Simulation summary

crystal  symmetry  theory  result
Ag2 O4 Si1 Zn1  Pc, #7  r2SCAN  rms displacement at 298 K (Ag, a) 0.145 Å; rms displacement at 298 K (Ag, b) 0.163 Å; rms displacement at 298 K (Ag, c) 0.141 Å; rms displacement at 298 K (Zn, a) 0.107 Å; rms displacement at 298 K (Zn, b) 0.107 Å; rms displacement at 298 K (Zn, c) 0.110 Å
Ir1 Mg2 O6 Rh1  R3, #146  r2SCAN  rms displacement at 298 K (O, c) 0.077 Å; rms displacement at 298 K (O, perpendicular to c) 0.069 Å
Ba1 N1  C2/m, #12  r²SCAN+rVV10  rms displacement at 298 K (Ba, a) 0.101 Å; rms displacement at 298 K (Ba, b) 0.108 Å; rms displacement at 298 K (Ba, c) 0.109 Å; rms displacement at 298 K (N, a) 0.119 Å; rms displacement at 298 K (N, b) 0.123 Å; rms displacement at 298 K (N, c) 0.131 Å
Bi1 I3  P-31m, #162  r²SCAN+rVV10  rms displacement at 298 K (Bi, c) 0.159 Å; rms displacement at 298 K (Bi, perpendicular to c) 0.143 Å; rms displacement at 298 K (I, perpendicular to c) 0.167 Å